PBEsol run on TiRh6Al5 (Cmmm), (010) surface, 12.6 Å film finished: surface energy = 1.88 J/m²
HSE06 run on InSn2Sb (I-42d), (110) surface, 4.6 Å film finished: theoretical band gap = 0.34 eV
r²SCAN+SOC run on ordered InP₀.₅Sb₀.₅ (P1), Ge_Sb (site 2 of 2), substitution level 1/9 finished: theoretical gap between filled and empty levels = 0.000 eV
r2SCAN run on V₂Sc₂Ge₂N (I4/mmm) (remark: doubtful: the cell's symmetry or starting geometry may have kept it from a lower structure) finished: density of states within about 0.4 eV of the Fermi level = 0.778 states/eV per atom